{"compound": "amorphous InGaZnO4 (cooled at 270 K/ps)", "system": "Zn atom (with a share of the trapped electrons; neighbours O at 1.84 and 1.98 Å; nearest metal Ga at 2.45 Å; 1.33 Å from the defect) at an O vacancy (charge 0; the missing O was bonded to 1 In, 1 Ga and 1 Zn; nearest metals Zn at 1.3 Å, Ga at 2.0 Å, In at 2.4 Å, Ga at 3.2 Å and Ga at 3.5 Å)", "method": "LAK ΔSCF on r2SCAN geometries", "remark": "not checked against measurements; a learned potential made the glass", "core-level Zn 2p binding-energy shift (relative to its element's mean in the defect-free film) [eV]": 0.24}